[HSE06 + spin-orbit coupling] SrLa4ON4 in I4/m: Sa (undoped, 600 K) = -1056 μV/K, Sa (undoped, 900 K) = -760 μV/K, undoped c-axis Seebeck coefficient at 600 K = 111 μV/K, undoped c-axis Seebeck coefficient at 900 K = 44 μV/K
[r²SCAN + spin-orbit coupling] Mn2RuSi in #216: Ru orbital moment for magnetization along [110] = 0.007 Bohr magnetons
[r²SCAN+rVV10] Ba2AuNpS5 in Cmc21, 197Au Mössbauer spectrum: ηQ(Au) = 0.91
[r²SCAN with HSE06 band edges] gallium monoarsenide, Mn-for-Ga substitution, at the defect's most favorable μ limit: formation energy with the Fermi level at midgap = 0.60 eV
[r2SCAN meta-GGA] Mg3PtAu in #69: Pt-site Vzz = -34.0 ×10²¹ V/m², ηQ(Pt) = 0.31, Au-site Vzz = -22.6 ×10²¹ V/m², ηQ(Au) = 0.23, magnitude of CQ(Au) = 299 MHz, Au NQR frequency ν_NQR (highest line) = 151 MHz
[r²SCAN + spin-orbit coupling] Hf2ZrSe6 in #12 (remark: The undoped crystal's own electrons and holes change the coefficient by 10 μV/K or more up to 10¹⁸ per cm³ at 600 K and up to 10¹⁹ at 900 K, and the second set's often at heavier doping and lower temperature too. Those values hang on the gap, and on giving electrons and holes the same relaxation time. r2SCAN usually makes a gap too narrow. HSE06 gives these bands a gap of 0.77 eV): undoped Seebeck coefficient along the third-best conducting direction at 900 K = -32 μV/K
[r²SCAN+rVV10] I-42d MgGeAs2(001) on F-43m InP(100): W_sep = 1.93 J m-2, dipole-induced energy shift at the interface = -0.18 eV
[r²SCAN+rVV10] LaAuSb in #194, neutral Sb vacancy, antimony-rich environment (remark: ends as Au on Sb's site, 4.7 Å from a vacancy of Au): formation energy E_f = 2.05 eV
[r2SCAN meta-GGA] LaTa4O12 in #229: spin-wave stiffness = 327 meV Å², exchange stiffness A = 0.50 pJ/m
[r2SCAN meta-GGA] BaIr2Ga2 in #70, Mössbauer signal from 193Ir nuclei: Mössbauer quadrupole splitting of iridium = 4.80 mm/s, Ir-site Vzz = 31.1 ×10²¹ V/m², ηQ(Ir) = 0.06
[r2SCAN meta-GGA] Hf2RhIr in #63: Ir-site Vzz = 22.1 ×10²¹ V/m², ηQ(Ir) = 0.39, magnitude of CQ(Ir) = 437 MHz, Ir NQR frequency ν_NQR (highest line) = 224 MHz
[r2SCAN meta-GGA] IrZn2Si in #194: Ir-site Vzz = -2.15 ×10²¹ V/m², ηQ(Ir) = 0.00, magnitude of CQ(Ir) = 42.5 MHz, Ir NQR frequency ν_NQR (highest line) = 21.2 MHz